Calculated properties

diffusion of the interstitial H along the Σ5 (310)[001] symmetric tilt grain boundary in rock-salt TiN / RPBE (remark: not checked against measurements) / excess migration barrier over bulk for the easiest direction: 0.81 eV / migration barrier in the easiest direction minus the bulk's, plus the segregation energy: -1.51 eV